Calculated properties

| Compound | Functional | Remark | Excess energy of B on a substitutional site over the most favorable B configuration there [eV] | Interstitial B energy relative to the most stable B site there [eV] |
|---|---|---|---|---|
| intergranular diffusion of B along the Σ5 (310)[001] symmetrical tilt boundary in fcc Ir | RPBE | the same calculation in r2SCAN missed its lab check | 1.09 | 0.00 |
| B diffusion along the (10-11)[1-210] symmetric tilt grain boundary in hcp Ru | DFT-PBEsol | the same calculation in r2SCAN missed its lab check | 0.27 | 0.00 |